formula	space group	case	theory	remark	result
(2×2)-O/Ru(0001) (0.25 ML, hcp hollow)	-	C atom (bonded to H, 2 C and Co; one of 9 alike) of intact adsorbed CoCp2, θ = 0.99 nm⁻²	r2SCAN+rVV10	-	d(C–H) 1.08 Å; d_C-C 1.43 Å; d(C–Co) 2.03 Å; height h above the top non-H atom of the adsorbate-free slab 4.0 Å
aqueous conversion of [Bi(C4H4O6)(H2O)5]⁺ (distorted pentagonal bipyramidal, singlet, ligand bound by 1 alcohol O and 1 carboxyl O, protonated at alcohol O and carboxyl O) to [Bi(C4H4O6)(H2O)4]⁺ (octahedral, singlet, ligand bound by 1 alcohol O and 1 carboxyl O, protonated at alcohol O and carboxyl O)	-	balanced by liquid water; ligand, in any protonation state: L-tartrate	r2SCAN-D4/SMD//B3LYP-D4 with no outer waters	not checked against measurements	Gibbs energy change under standard-state conditions at 25 °C 2.2 kJ/mol
the reaction Al(C2H5)3* → Al(C2H5)2* + C2H5* on Al/Ni-terminated NiAl(110) precovered with 12.8 Al per nm²	-	0.94 nm² cell	harmonic transition-state theory on optB88-vdW//rev-vdW-DF2	the same calculation in rev-vdW-DF2 missed its lab check on clean surfaces' barriers; no saddle, as the path falls straight to the products; may be too fast, as any rise to the separated fragments isn't counted	log10 γ at 300 °C, γ = reaction probability per gas-surface collision 0.0
OH-terminated α-Al₂O₃(0001) with a bridging-OH coverage of 15.3 per nm²	-	reaction O-H* + ZrCp(NMe2)3 → O-Zr(C5H5)(NMe2)2* + HNMe2 (first ligand exchange), 1.37 nm² simulation cell	rev-vdW-DF2//r2SCAN+rVV10	not checked against measurements	pre-reaction adsorption energy, negative when bound -0.86 eV; reaction energy with both reactants and products at infinite separation -0.57 eV; overall reaction energy at the best site found, separated reactants to separated products -1.09 eV; ΔE_rxn from the separated reactants to the adsorbed products, prior to desorption -0.13 eV
the aqueous cleavage of the Si-Cl bond of SiH(SiH3)2-Cl (a cluster model of silicon after a halogen's etch) by water (helped by HF)	-	3 further explicit waters, etchant at 1 mol/L, associative path	LC-ωPBE-D3(BJ)/SMD//B3LYP-D4	this method missed its lab check; no saddle was found, so a constrained structure stands in for it	G_rel of the 1st TS (forming Si–O bond, 25 °C, zero at separated reactants) 36.7 kJ/mol
prereaction complex for gas-phase formation of Rh(NH₂)₂Cl(CO)₂ from RhCl(CO)₂ and N₂H₄ by oxidative addition (OA)	-	multiplicity = 1	r2SCAN-D4//ωB97X-D3(BJ)	not checked against measurements	enthalpy change from the free reactants at 298 K -161.8 kJ/mol
monoclinic ZrO₂	P2₁/c, monoclinic	osmium atom occupying a zirconium lattice site (Os_Zr), total magnetic moment 0 μB for q = -2 and 1 μB for q = -3, metastable configuration at q = -2	r2SCAN	a lower electronic state was found; one charge is never the lowest (negative U); this method missed its lab check	(2−/3−) level relative to the valence band maximum 2.77 eV; (2−/3−) level's depth below the conduction band minimum 1.39 eV
bare Cu(111) slab	-	bis(ethylcyclopentadienyl)ruthenium adsorbed on a full inhibitor layer of benzenethiol (bound by PhSH → C6H5S* + ½ H2; 5.4 per nm²), 1.48 nm² periodic slab model	r2SCAN+rVV10	-	closest H···H contact between the adsorbed molecule and the inhibitor layer 2.22 Å; z-position of the precursor Ru relative to the top heavy atom of the undisturbed layer 4.2 Å; net molecular charge in the adsorbed state (Bader partitioning) 0.00 e
amorphous Si3N4 with 4.3 NH2 and 4.3 NH per nm²	-	B2H6 adsorbed, 1.16 nm² cell	transition-state theory on rev-vdW-DF2//r2SCAN+rVV10	not checked against measurements; one patch of a glass that a learned potential made; the slab has a lower form	Arrhenius E_a for molecular desorption at 250 °C 0.27 eV; log10 of the rate coefficient for molecular desorption in s⁻¹ at 150 °C 11.6; log10 of the rate coefficient for molecular desorption in s⁻¹ at 250 °C 12.2; log10 of the rate coefficient for molecular desorption in s⁻¹ at 350 °C 12.6; log10 of the rate coefficient for molecular desorption in s⁻¹ at 450 °C 12.9
a-In–Ga–Zn–O with cation ratio In:Ga:Zn = 1:3:6	-	7 In atoms, undefected host, quenched structure no. 1	HSE06 on r2SCAN geometries	such values missed their lab check, which had only other elements; a learned potential made the glass	average magnitude of the ¹¹⁵In quadrupole coupling constant C_Q over all In atoms 193 MHz; mean absolute value of C_Q (e²qQ/h) for ¹¹⁵In in the 3 InO5 polyhedra 248 MHz; mean absolute value of C_Q (e²qQ/h) for ¹¹⁵In in the 3 InO6 polyhedra 122 MHz
non-crystalline InGaZnO₄	-	O atom (bonded to 2 In and 1 Zn; 3.13 Å from the defect) at an O vacancy holding one H (charge -1; as H on metal; the missing O was bonded to 1 Ga and 3 Zn; nearest metals Zn at 1.8 Å, Zn at 1.9 Å, Zn at 2.0 Å, Ga at 3.0 Å and In at 3.3 Å)	r2SCAN	not checked against measurements; a learned potential made the glass; it may ionize in a larger cell; metals trap two of the electrons, and in HSE06 such forms are almost never as stable as charge +1; without the cell's charged background, about 0.2 eV higher per unit of positive charge; with the core hole its sign may differ	initial-state O 1s core-level shift (CLS) from the mean O binding energy in the defect-free film -0.93 eV; initial-state O 1s core-level binding energy shift relative to the same atom in the defect-free structure -0.58 eV
4H-SiC	P63mc	N on C's site next to interstitial H, on the quasi-cubic site of C, net spin 0 μB at charge +2 and 1 μB at charge +1	HSE06 + one-dimensional multiphonon theory	a lower electronic state was found; it has rearranged away from the named sites; one charge is never the lowest (negative U); the pair isn't bound at some charges; one vibration describes it poorly; such values missed their lab check badly, and real capture can be far faster	hole-capture cross section of the +1 charge state at room temperature, direct multiphonon process 1.2e-19 cm²; hole-capture cross section of the +1 charge state at 150 K, direct multiphonon process 1.4e-20 cm²; hole-capture cross section of the +1 charge state at 450 K, direct multiphonon process 5.1e-19 cm²; nonradiative hole capture coefficient at room temperature, direct multiphonon emission, for a centre initially in charge state +1 1.1e-12 cm³/s; E_a(σ_p) near 300 K, q = +1 before capture 0.09 eV
the gas-phase ion-pair formation e⁻ + RhCp(CO)(CNMe) → RhCp(CO)⁺ + CNMe⁻ (as loosely held pieces) + e⁻	-	CNMe: methyl isocyanide	PBE0-D3(BJ)//ωB97X-D3(BJ)	not checked against measurements	thermochemical reaction threshold ΔE(0 K) 9.55 eV
bare Pt(111)	-	surface Pt atom (bonded to 9 Pt, and to Si of the adsorbate; 0.2 Å above the adsorbate-free surface's top heavy atom) beside reacted SiMe3Cl (split into C3H9Si (on Pt) and Cl (on Pt)), coverage 0.94 per nm²	r2SCAN+rVV10	other products may be lower	d_min(Pt–Pt) 2.70 Å; largest bonded Pt–Pt distance 2.94 Å; Pt–Si bond length to the adsorbate 2.35 Å
amorphous SiO2 with 4.1 OH per nm²	-	tetrakis(dimethylamido)hafnium adsorbed on a full inhibitor layer of trimethoxy(propyl)silane (bound by Si(nPr)(OMe)3 + H* → SiC5H13O2* + CH4O; 2.8 per nm²), less one molecule per cell,, 1.45 nm² cell	HSE06-D3(BJ)//r2SCAN+rVV10	not checked against measurements; one patch of a glass that a learned potential made; the slab has a lower form	molecular adsorption energy (negative if bound) -0.87 eV
gaseous AlH(tBu)⁻	-	singlet, anion of: (tert-butyl)hydridoaluminium	ωB97X-D3(BJ)	-	stockholder (Hirshfeld) charge on Al -0.25 e; Hirshfeld charge of the lone H atom attached to the central Al atom -0.26 e; q_Hirshfeld(tBu) -0.49 e
Si(111), each top Si atom capped by one Cl, after adsorption of 6.9 Cl nm⁻²	-	removal of one surface atom as SiCl4(g), in-plane supercell area: 1.15 nm2	HSE06//r2SCAN+rVV10	not checked against measurements; a rebuilt layer, which a real surface needn't reach; an upper bound	lowest removal energy found among the sites, with any ligands supplied by the surface 0.32 eV
atomic Sc adsorbed on Al/Sc-terminated Al3Sc(111) precovered with 10.3 N per nm²	-	1.16 nm² cell	rev-vdW-DF2	the surface itself rearranges; may include a further rebuilding of the surface	q_Bader(ads) 1.67 e; adsorbate-induced work function change -1.30 eV; maximum harmonic vibrational wavenumber of the adsorbate 387 cm^-1
cubic RuSi	Pm3̄m, cubic	freestanding 1.9-nm-thick (100)-oriented thin film, 13-atomic-layer slab with two Si-terminated surfaces	r2SCAN	this method missed its lab check on elements' work functions	WF 5.55 eV
paired Si_Al and C_N substituents at the 180° DW on (101̄0) in wz-AlN	-	IDB*-type inversion domain wall (zigzag), defect in the 0 charge state at (0.333, 0.667, 0) and (0.333, 0.667, -0.5) of the non-polar reference cell, areal defect density 1/93 Å⁻², flat-wall migration	HSE06 on r2SCAN+rVV10 geometries	not checked against measurements	ΔE‡ of the domain-wall step through the defect, easier direction 2.342 eV; domain-wall step barrier through the defect, harder direction 3.385 eV; largest overall uphill energy for the domain wall to get past the defect, easier of the two directions 3.263 eV; overall barrier to wall passage through the defect, higher-barrier direction 3.938 eV; activation energy for motion of an equal area of pristine domain wall 3.071 eV
a-In–Ga–Zn–O with cation ratio In:Ga:Zn = 2:1:3	-	Zn atom (neighbours O at 1.98, 2.00 and 2.02 Å; H at 1.59 Å; nearest metal In at 2.87 Å; 1.59 Å from the defect) at an O vacancy holding one H (charge +1; as H on metal; the missing O was bonded to 1 In and 2 Zn; nearest metals Zn at 2.0 Å, Zn at 2.2 Å, In at 2.5 Å, Zn at 3.0 Å and In at 3.1 Å)	LAK ΔSCF on r2SCAN geometries	not checked against measurements; a learned potential made the glass; without the cell's charged background, about 0.2 eV higher per unit of positive charge	Zn 2p binding energy relative to the average for zinc in the defect-free film 0.42 eV
an isolated pair of neutral O and Tc atoms	-	lowest electronic state found, relative to the separate atoms	scalar-relativistic Hartree-Fock	not checked against measurements	interaction energy at a separation of 1 Å 36.64 eV; interaction energy at a separation of 1.1 Å 20.50 eV; interaction energy at a separation of 1.2 Å 11.19 eV; interaction energy at a separation of 1.3 Å 5.902 eV; interaction energy at a separation of 1.4 Å 2.491 eV; interaction energy at a separation of 1.5 Å 0.223 eV
monoclinic HfO2	P21/c	Si on Hf's site, in its lowest form at each charge	HSE06	the supercell may bias an open shell's anisotropy; not checked against measurements	formation energy relative to the unstrained crystal at -1.5% hydrostatic volume strain, charge -1, Fermi energy at the valence band edge 86 meV; formation energy relative to the unstrained crystal at +1.5% hydrostatic volume strain, charge -1, Fermi energy at the valence band edge -72 meV; formation enthalpy change of the defect in charge state -1 with -2% equibiaxial strain in the (001) plane, Fermi energy at the valence-band edge 44 meV; formation enthalpy change of the defect in charge state -1 with +2% equibiaxial strain in the (001) plane, Fermi energy at the valence-band edge -122 meV; ΔE_f (q = -1, E_F = E_VBM) at -1% strain under uniaxial stress along [100] 74 meV; ΔE_f (q = -1, E_F = E_VBM) at +1% strain under uniaxial stress along [100] -76 meV
a shorted capacitor of polar (Pca21) Hf0.5Zr0.5O2 (001) between Mo(110) electrodes	-	8 cation planes thick, ordered alloy, bcc Mo strained to fit the film, abrupt single-domain model, polarization counted from cubic fluorite, with 1/6 O removed for each outermost cation at its top interface, polarized away from the top interface, planes counted from the interface that the polarization points away from	r2SCAN+rVV10	not checked against measurements	mean net Bader charge on the cations of cation layer 7 2.66 e; mean net Bader charge on the cations of cation layer 8 2.27 e